Crystal & Symmetry & Method & Remark & Density of states within about 0.4 eV of the Fermi energy [states/eV per atom] \\
\hline
Hf₆TiN₇ & R-3, no. 148 & BEEF-vdW & doubtful & 0.350 \\